Computed values

Task: estimate the r²SCAN+rVV10 result for a free-standing (101) slab of polar orthorhombic (Pca21) ZrO2 with 12 cation layers (polarized along c, with F⁻ adsorbates on the positive surface and fluorine substituted for oxygen on the negative, each at a coverage of 1 per 37 Å²) (remark: not checked against measurements; rough, as the bare film leaves this phase).
Answer: energy change from the bare film (per pair of charges put on the faces, taking up HF and giving off H2O, negative if favorable) -3.222 eV

Task: estimate the PBEsol ΔSCF on r²SCAN+rVV10 geometries result for a surface O atom (bonded to H and Si, and to Ti of the adsorbate; donating an H bond to O; 0.1 Å above the adsorbate-free surface's top heavy atom) beside intact adsorbed TiI4 on Si(100)-(2×1), with one OH and one H on each dimer, and every OH on the same side of the row (coverage 0.85 per nm²) (remark: its lab check passed, but had no case like this; the surface is metastable, as it has a lower form).
Answer: core-level O 1s binding energy (from the vacuum level of the adsorbate-free surface, calibrated to one measured line) 536.90 eV

Q: What does r2SCAN give for Ni diffusing by the vacancy mechanism in ZrC in #225 (at a C lattice site with a paired C vacancy, rich limits bounded by the pure elements or by spontaneously forming vacancies, no competing compounds included) (remark: this method missed its lab check; diffusion in real samples may be far faster)?
A: The activation energy of diffusion with equilibrium vacancies (Zr-rich) is 2.54 eV and the activation energy of diffusion with equilibrium vacancies (C-rich) is 3.68 eV.

Task: estimate the HSE06 on r²SCAN geometries result for InN (space group P63mc) doped with 2.0×10²¹ cm⁻³ Ge (6.25% of the In sublattice) (periodic neutral impurities, r2SCAN lattice of the undoped host, spin-orbit coupling neglected) (remark: this method missed its lab check).
Answer: calculated change in the band gap (undoped host with as many electrons in jellium) -0.182 eV, rise of the absorption edge (undoped host with as many electrons in jellium) 2.281 eV, optical effective mass (undoped host with as many electrons in jellium) 0.514 m_e and unscreened plasma energy (undoped host with as many electrons in jellium) 2.32 eV

Q: What does r²SCAN+rVV10 on rescaled r²SCAN geometries give for N migration by the interstitial mechanism in W2C in P-31m (at rest N takes a site of C and pushes that atom out) (remark: not checked against measurements; the lowest interstitial has a host atom off its site, which may take a high barrier to reach; in the undisturbed crystal it would dissolve less, bind to vacancies more strongly and perhaps move faster; reaching this path from the most stable site may cost more)?
A: The migration barrier for diffusion within the (001) plane (without zero-point energy) is 1.03 eV and the migration barrier for diffusion within the (001) plane (with zero-point energy from r2SCAN) is 1.01 eV.

Task: estimate the r²SCAN+rVV10 result for a free-standing (-111) film of 6 cation layers cut from monoclinic (P21/c) HfO2 (bare, doped with 1 Si for Hf per 44 Å² cell, dopants in the middle layers) (remark: not checked against measurements).
Answer: mean change on doping in the bond vectors of cation layer 1 (counted from the surface, mean of both faces) 0.07 Å, mean change on doping in the bond vectors of cation layer 2 (counted from the surface, mean of both faces) 0.11 Å and mean change on doping in the bond vectors of cation layer 3 (counted from the surface, mean of both faces) 0.22 Å

Task: estimate the RPBE ΔSCF on r²SCAN+rVV10 geometries result for a surface Co atom (bonded to 9 Co, and to C and O of the adsorbate; 0.1 Å above the adsorbate-free surface's top heavy atom) beside intact adsorbed acetone on clean Co(0001) surface (at a coverage of 1.19/nm²) (remark: about the mean of a spin-split line).
Answer: core-level Co 2p3/2 binding-energy shift (relative to the substrate's own line) -0.02 eV

Q: What does r²SCAN+rVV10//rev-vdW-DF2 give for TaBr5 on Si-terminated TaSi2(10-12) with a preadsorbed N(CH3)2 density of 3.9 × 10¹⁴ cm⁻² (slab cell with a surface area of 1.53 nm²) (remark: the same calculation in rev-vdW-DF2 missed its lab check on clean surfaces; it may split as it lands; an adsorbed state may be short-lived; it binds differently on the clean surface)?
A: The change in adsorption energy from the clean surface (positive if weaker) is 1.44 eV.

Task: estimate the HSE06 on r²SCAN geometries result for an O atom (bonded to 1 In, 1 Ga and 1 Zn at 1.83 to 2.15 Å) in a-InGaZnO (In:Ga:Zn = 3:2:1) (quenched structure 3, no defects) (remark: such values missed their lab check; a learned potential made the glass).
Answer: quadrupole coupling C_Q of ¹⁷O 4.89 MHz

Task: estimate the HSE06 result for V_As near the interface of coherently strained In0.5Al0.5As on In0.5Ga0.5As(001) (d_int = 6.6 Å in In0.5Ga0.5As (interface #1), 1NN shell: 2 Ga, 2 In) (remark: one site in one model).
Answer: net spin moment (charge state +1) 0.00 μB and shortest distance across the vacancy, In-In (charge state +1) 3.05 Å

Task: estimate the DD-r²SCAN result for B substituting for C neighboring Mg substituting for Si in 4H-SiC (carbon and silicon sites both quasi-cubic, net magnetic moments of 2 and 1 μB for charge states +1 and 0 respectively, charge state 0 in a metastable configuration) (remark: one charge is never the lowest (negative U); such barriers missed their lab check, and real ones can be far lower).
Answer: Marcus capture barrier (electron capture at charge +1) 0.22 eV

Task: estimate the r2SCAN result for an In atom (neighbours O at 2.03, 2.10, 2.30 and 2.44 Å; nearest metal In at 2.99 Å; 1.72 Å from the defect) with the most spin in its sphere at an O vacancy with one H 2.1 Å away (charge 0; as H on metal; the missing O was bonded to 2 In, 1 Ga and 1 Zn; the metals nearest to the vacant site are In at 1.7 Å, In at 1.8 Å, Ga at 2.5 Å, Zn at 2.6 Å and Zn at 3.2 Å) in amorphous In-Ga-Zn oxide (In:Ga:Zn = 2:1:3) (remark: not checked against measurements; a learned potential made the glass; this method's Ga and In couplings were 30 to 70% too small in two measured radicals; the isotropic part lacks core polarization; this form is never the stable one in HSE06).
Answer: isotropic ¹¹⁵In hyperfine coupling 2145 MHz, principal ¹¹⁵In hyperfine value (smallest in size) 2049 MHz, principal ¹¹⁵In hyperfine value (middle in size) 2056 MHz and principal ¹¹⁵In hyperfine value (largest in size) 2329 MHz

Q: What does PBEsol give for polar orthorhombic (Pca21) Hf0.5Zr0.5O2 with Sc on 12.5% of the cation sites and compensating vacancies on 3.12% of the O sites (clamped to the polar phase's (001) plane at -2% biaxial strain, in its own lowest orientation, one quasi-random Hf14Zr14Sc4O62 cell) (remark: not checked against measurements; the polar phase is strongly distorted)?
A: The energy relative to the polar Pca21 film is -22.7 meV per formula unit.

Q: What does r2SCAN give for a Ga atom (bonded to 5 O; to 4 O without the defect; 3.74 Å from the defect) at interstitial H (charge -1; as H on metal; nearest metals Ga at 1.5 Å, Ga at 2.4 Å, Ga at 3.1 Å, Ga at 3.2 Å and Ga at 3.3 Å) in non-crystalline Ga2O3 (remark: not checked against measurements; a learned potential made the glass; usually not the lowest form at this charge; without the cell's charged background, about 0.2 eV higher per unit of positive charge; with the core hole its sign may differ)?
A: The initial-state Ga 1s binding-energy shift (relative to its element's mean in the defect-free film) is -0.38 eV and the initial-state Ga 1s binding-energy shift (relative to the same atom without the defect) is -0.49 eV.

Task: estimate the r²SCAN + T-matrix result for an interstitial Mg atom in c-BAs (in the q = +2 charge state) (remark: not checked against measurements).
Answer: lowest resonant phonon-scattering frequency (sharp or broad, from the scattering phase shifts) 7.9 THz

Q: What does r²SCAN + T-matrix give for an interstitial C atom in wurtzite AlN in #186 (in the q = +2 charge state) (remark: not checked against measurements; the defect's scattering is probably a little low; a charged defect's resonance can depend on the cell's size)?
A: The lowest resonant phonon-scattering frequency (sharp or broad, from the scattering phase shifts) is 3.8 THz.

Q: What does r²SCAN ΔSCF on r²SCAN+rVV10 geometries give for a C atom (in C5CrO5; bonded to O and Cr; C-O 1.15 Å, C-Cr 1.84 Å) of the adsorbed product of the step Cr(CO)6 → Cr(CO)5* + CO on hydroxylated (-111) surface of monoclinic HfO2 with 2.3 terminal and 2.3 bridging OH groups per nm² (at a coverage of 0.76/nm²) (remark: not checked against measurements; the product may have lower forms)?
A: The initial-state part of the C 1s shift (relative to C bonded to O and Cr in gaseous Cr(CO)6) is -0.73 eV.

Task: estimate the RPBE result for a single Au adatom at a close-packed step on the Al(100) surface (remark: the same calculation in r2SCAN+rVV10 missed its lab check on metal adatoms).
Answer: adsorption energy at the step's foot, from the free atom (negative if bound) -3.386 eV

Task: estimate the RPBE on rescaled r²SCAN geometries result for brittle cleavage on a (100) plane containing an interstitial hydrogen layer in Mo in #229 (H areal density 2.52 nm⁻², i.e. 1 per 4 in-plane primitive cells, uncharged cell, interlayer spacing 1.58 Å at the cut) (remark: not checked against measurements; may be of another magnetic state).
Answer: change in the rigid work of separation per H atom (from the pure crystal's) -1.63 eV, peak traction (in rigid separation, estimated at r2SCAN's peak opening) 34.7 GPa and relative change in the peak traction (from the pure crystal's, estimated at r2SCAN's peak opening) -6.6 %

Task: estimate the r²SCAN ΔSCF on r²SCAN+rVV10 geometries result for a surface W atom (bonded to 10 W, and to Cl of the adsorbate; level with the adsorbate-free surface's top heavy atom; one of 9 alike) beside reacted WOCl4 (split into ClOW (on W) and 3 × Cl (on W)) on clean W(110) surface (at a coverage of 0.88/nm²) (remark: its lab check passed, but had no case like this; other products may be lower).
Answer: core-level W 4f7/2 binding energy (from the Fermi level, calibrated to one measured line) 31.21 eV, core-level W 4f7/2 binding-energy shift (relative to the substrate's own line) -0.19 eV, initial-state part of the W 4f7/2 shift (relative to the substrate's own line) 0.00 eV and final-state (screening) part of the W 4f7/2 shift (relative to the substrate's own line) -0.19 eV

Q: What does HSE06 band edges on the r²SCAN+rVV10 line-up give for a shorted capacitor of polar (Pca21) Hf0.5Zr0.5O2 (111) between Pt(111) electrodes (6 cation planes thick, ordered alloy, fcc Pt strained to fit the film, abrupt single-domain model, polarization counted from cubic fluorite, with Y in place of all the outermost cations and 1/2 O removed for each outermost cation at its top interface, polarized toward the top interface) (remark: this method missed its lab check; an electrode reconstructed)?
A: The electron barrier (interface that the polarization points away from) is 2.78 eV, the electron barrier (interface that the polarization points toward) is 3.13 eV, the hole barrier (interface that the polarization points away from) is 2.90 eV and the hole barrier (interface that the polarization points toward) is 2.56 eV.

Task: estimate the HSE06 on r²SCAN geometries result for an O atom (bonded to 3 In and 1 Zn; 3.32 Å from the defect) at an O vacancy (charge 0; the missing O was bonded to 4 In; nearest metals In at 1.9 Å, In at 1.9 Å, In at 2.3 Å, In at 2.4 Å and In at 3.8 Å) in a-InZnO (In:Zn = 5:1) (remark: such values missed their lab check; a learned potential made the glass; it may ionize in a larger cell).
Answer: quadrupole coupling C_Q of ¹⁷O -3.30 MHz

Task: estimate the HSE06 result for As substituting for Si neighboring Zr substituting for Si in α-quartz SiO2 in #154 (total spin moment of 0 μB in the +1 charge state and 1 μB in the 0 charge state) (remark: one charge is never the lowest (negative U); such energies were too low in their lab check).
Answer: vertical emission energy if radiative (electron capture at charge +1) 0.88 eV, vertical photoionization energy (electron release from charge 0) 6.51 eV, vertical emission energy if radiative (hole capture at charge 0) 1.31 eV and vertical photoionization energy (hole release from charge +1) 6.94 eV

Q: What does PBEsol ΔSCF on HSE06 geometries give for an Al atom (bonded to 4 O at 1.72 to 1.90 Å and 1 Cl at 2.43 Å; bonded to the added Cl; 0.8 Å into the amorphous Al2O3 from the interface) at an O vacancy with added Cl (charge +1; 2.1 Å into the amorphous Al2O3 from the interface) in a stack of a-Al2O3/bixbyite In2O3(001) (remark: atoms' shifts narrowly missed their lab check; one small model of the interface; includes a wider rearrangement of the stack; the frozen core made Al's shifts 12% off in test molecules)?
A: The core-level Al 2p binding-energy shift (relative to the same atom without the defect) is 0.47 eV, the initial-state part of the Al 2p shift (relative to the same atom without the defect) is 0.58 eV and the final-state (screening) part of the Al 2p shift (relative to the same atom without the defect) is -0.11 eV.

Q: What does optB86b-vdW give for single-layer GaS stacked on polar single-layer CuGaP2Se6 (√3×√3 overlayer rotated by 30° on a 1×1 polar layer strained to match it, the polar layer's out-of-plane polarization pointing into GaS, which sits on the side holding the Cu) (remark: not checked against measurements; the polarity is only the starting one, as the polar layer doesn't keep both; sensitive to the choice of valence shells)?
A: The interlayer binding energy is 20.43 meV/Å² and the interlayer spacing between the facing atomic planes is 3.180 Å.

Q: What does PBE0-D3(BJ)/SMD//B3LYP-D4 give for the aqueous cleavage of the Si-N bond of Si(SiH3)2(NH2)-NHSiH3 (a cluster model of silicon-rich nitride) by water (helped by H3PO4) (3 added explicit waters, c(etchant) = 1 mol/L, along the associative path) (remark: this method missed its lab check; in ωB97M-V/SMD it lies below a neighboring minimum, so is no barrier from that side)?
A: The Gibbs energy of the fourth transition state relative to the separated reactants (H transfer, 25 °C) is -5.9 kJ/mol.

Task: estimate the r2SCAN result for an O atom (bonded to 4 Zn; 2.00 Å from the defect) at interstitial H (charge -1; as a hydroxyl; nearest metals Zn at 2.2 Å, In at 2.5 Å, Zn at 2.5 Å, Zn at 2.6 Å and Zn at 2.7 Å) in a-InZnO (In:Zn = 1:2) (remark: such values missed their lab check; a learned potential made the glass; it may ionize in a larger cell; metals trap two of the electrons, and in HSE06 such forms are almost never as stable as charge +1; includes a lasting rearrangement of the glass).
Answer: quadrupole coupling C_Q of ¹⁷O -3.07 MHz and field-gradient asymmetry η 0.61

Task: estimate the r2SCAN result for an O atom (bonded to 2 In and 1 Ga; 3.25 Å from the defect) at an O vacancy holding one H (charge -1; as H on metal; the missing O was bonded to 2 In and 1 Ga; nearest metals In at 1.9 Å, In at 2.0 Å, Ga at 2.8 Å, In at 3.4 Å and In at 3.4 Å) in a-InGaO (In:Ga = 2:1) (remark: not checked against measurements; a learned potential made the glass; it may ionize in a larger cell; metals trap two of the electrons, and in HSE06 such forms are almost never as stable as charge +1; includes a lasting rearrangement of the glass; without the cell's charged background, about 0.2 eV higher per unit of positive charge; with the core hole its sign may differ).
Answer: initial-state O 1s binding-energy shift (relative to its element's mean in the defect-free film) -0.36 eV and initial-state O 1s binding-energy shift (relative to the same atom without the defect) -0.10 eV

Task: estimate the HSE06 on r²SCAN geometries result for an extra Ni atom in amorphous LaAlO3 (charge -1, Fermi level at mid-gap, mean over cells' lowest sites) (remark: not checked against measurements; a learned potential made the glass; charge or spin leaves the guest in some cells).
Answer: solution energy (against a free Ni atom) 0.07 eV

Task: estimate the HSE06 result for Si substituting for La neighboring the O self-interstitial in hexagonal La2O3 in #164 (charge state 0, total spin 1/2, approximate point group C1) (remark: this charge is never the stable one).
Answer: net spin on all the La atoms 0.00 electrons, net spin on all the O atoms 1.00 electrons and net spin on all the Si atoms 0.00 electrons

Task: estimate the r²SCAN+rVV10 result for the reaction W-O + H2O → W-OH + H-O of one molecule with one W-O bond in amorphous WO3 (at one 1.83 Å bond picked as typical, with the attacked W bonded to 6 O, and the leaving O to 2 W at an angle of 112° to the bond, with the molecule beside it, before it reacts) (remark: a learned potential made the glass; other bonds change too; its cells are open ones, with large voids).
Answer: distance from the attacked W to the leaving O 1.82 Å, distance from the attacked W to the molecule's O 3.68 Å, distance from the molecule's O to the transferred H 1.01 Å and distance from the leaving O to the transferred H 4.50 Å

Task: estimate the harmonic transition-state theory on r²SCAN+rVV10//rev-vdW-DF2 result for the reaction SiH2I2* → SiHI2* + H* on Si-terminated NbSi2(10-12) precovered with 3.9 N(CH3)2 per nm² (1.53 nm² cell) (remark: the same calculation in rev-vdW-DF2 missed its lab check on clean surfaces' barriers; the surface itself rearranges; the layer rearranges into a higher form than its reference, and a lower one may exist; any barrier to entering the layer is left out; only an estimate, as no saddle converged).
Answer: log10 of the reaction probability per collision from the gas (300 °C, if the layer doesn't block it) -4.1